r2SCAN meta-GGA run on ordered Hf₀.₇₅Ti₀.₂₅Ir in Imm2, -1% biaxial strain in the (100) plane finished: lowest zone-center optical phonon frequency (negative if imaginary) = 55.82 cm^-1
MS0 run on ZrS₂ in R3̄m, +1% biaxial strain in the (0001) plane finished: calculated energy band gap = 1.36 eV; vs lab value: unstrained ZrS2 (1T, P-3m1): band gap 1.68 eV
HSE06 hybrid DFT run on BaCu₂S₂ in P3̄m1 finished: heat of formation = -1.07 eV/atom
r2SCAN meta-GGA run on KNaCdTe2 in I-4m2 finished: max. Γ phonon freq. (computed cell) = 219.7 cm^-1
DFT (PBEsol) run on In₅NP₃As in Imm2, -3% uniaxial strain along [100] finished: energy relative to the unstrained structure = 6.158 meV atom⁻¹, axial stress under uniaxial loading (tensile positive) = -2.802 GPa
r2SCAN+SOC run on LaInSi₂ in P3̄m1 finished: cell volume per atom = 23.8 Å3/atom
r2SCAN meta-GGA run on Au2HgGeTe4 in I-42m, -0.5% uniaxial strain along [100] finished: N(E) within ~0.2 eV of E_F = 0.106 states/eV per atom, energy relative to the unstrained structure = 0.065 meV atom⁻¹, axial stress under uniaxial loading (tensile positive) = -0.131 GPa
r2SCAN meta-GGA run on orthorhombic LaScO₃, +1.6% biaxial strain in the (001) plane, other dimensions held finished: mean nearest-neighbour (NN) spacing = 2.177 Å, minimum first-shell coordination distance d_min of Sc = 2.114 Å, maximum first-shell Sc–neighbour separation r_max = 2.142 Å
DFT-LDA run on Ta₂Nb in P4/nmm finished: heat of formation = 0.00 eV/atom
rVV10 run on NbWSSe₃ in P3m1, -1.6% biaxial strain in the (0001) plane finished: cell volume per atom = 20.9 Å3/atom
HSE12s+SOC run on ZrNiAuAl in P3̄m1 finished: N(E) within ~0.2 eV of E_F = 0.408 states/eV per atom
PET-OMat-S (machine-learned potential) run on Na2ScCl5 in P4/mmm finished: lowest zone-center optical phonon frequency (negative if imaginary) = -108.4 cm^-1
DFT (PBEsol) run on CaMg₂Ga₂N₄ in Cm, on the lattice of CaMg2Al2N4 finished: lowest zone-center optical phonon frequency (negative if imaginary) = 109.9 cm^-1, average high-frequency dielectric constant = 5.945, n_∞ (orientational average) = 2.438
AM05 run on TiNb2CN2 in Amm2 finished: cell volume per atom = 10.6 Å3/atom
HSE06 hybrid DFT run on CdZn₄S₄Te in R3m finished: CBM effective mass = 0.18 m_e
HSE06 hybrid DFT run on HfZrInN in P3̄m1 finished: cell volume per atom = 17.0 Å3/atom
HSE06 hybrid DFT run on Nb₃Ir₂NiZnAl₂ in Amm2 finished: heat of formation = -0.62 eV/atom
DFT (PBEsol) run on BaSrPtSi in R3m finished: bulk modulus = 22 GPa
r2SCAN meta-GGA run on Zr₂PtAl₃ in P3m1 finished: lowest zone-center optical phonon frequency (negative if imaginary) = 24.36 cm^-1
DFT-LDA run on Ca₂Cu₄SeS₃ in Cm finished: cell volume per atom = 16.7 Å3/atom
HSE06 hybrid DFT run on Li₃Lu₂ScPt₃Sn₃ in Imm2 (remark: doubtful) finished: CBM effective mass = 0.67 m_e
r2SCAN meta-GGA run on Zr4RuAlN2 in P-6m2 finished: cell volume per atom = 15.7 Å3/atom
r2SCAN meta-GGA run on Li₂LaInTe₄ in P2/m finished: CBM effective mass = 1.16 m_e
DFT (PBEsol) run on Ce3InN in Pm-3m finished: magnetic moment per atom = 0.40 μB/atom